Computed values

CrSi<sub>4</sub>W [Cmmm, #65], (100) facet, film thickness 6.7 Å / DFT (PBE) (remark: doubtful) / avg. NN distance r<sub>NN</sub> 2.486 Å / slab thickness between the outermost nuclei 4.644 Å / minimum atomic pair distance r<sub>min</sub> 2.423 Å
PdSiW [Pnma, #62], (010) facet, film thickness 7.3 Å / DFT (PBE) / avg. NN distance r<sub>NN</sub> 2.413 Å / slab thickness between the outermost nuclei 5.760 Å / minimum atomic pair distance r<sub>min</sub> 2.375 Å
Ni2TlS2, (101) film, about 7 Å thick, with Se for the outermost S / DFT (PBEsol) / avg. NN distance r<sub>NN</sub> 2.341 Å / height difference Δz between the highest and lowest atoms 6.194 Å / nearest-neighbour separation between a substitutional atom and the host film 2.249 Å
HSn<sub>2</sub>, two-dimensional crystal, F substituted for the outermost H atoms / DFT (PBE) / avg. NN distance r<sub>NN</sub> 2.261 Å / height difference Δz between the highest and lowest atoms 10.04 Å / nearest-neighbour separation between a substitutional atom and the host film 1.957 Å
KNaTe [Pnma, #62], (001) facet, film thickness 13.9 Å / r2SCAN meta-GGA / avg. NN distance r<sub>NN</sub> 3.190 Å / slab thickness between the outermost nuclei 12.49 Å / minimum atomic pair distance r<sub>min</sub> 2.988 Å
GeSi<sub>5</sub>W<sub>3</sub> [Fmm2, #42], (010) facet, film thickness 13.7 Å / DFT (PBEsol) / avg. NN distance r<sub>NN</sub> 2.542 Å / slab thickness between the outermost nuclei 11.56 Å / minimum atomic pair distance r<sub>min</sub> 2.499 Å
Cd3ZnSe2Te2 [Cm], (010) surface, 4.4 Å film / DFT (PBE) / avg. NN distance r<sub>NN</sub> 2.570 Å / slab thickness between the outermost nuclei 3.412 Å / minimum atomic pair distance r<sub>min</sub> 2.398 Å
NiRuSi<sub>2</sub> [P2<sub>1</sub>, #4], (100) facet, film thickness 13.7 Å / DFT (PBEsol) / avg. NN distance r<sub>NN</sub> 2.344 Å / slab thickness between the outermost nuclei 12.59 Å / minimum atomic pair distance r<sub>min</sub> 2.294 Å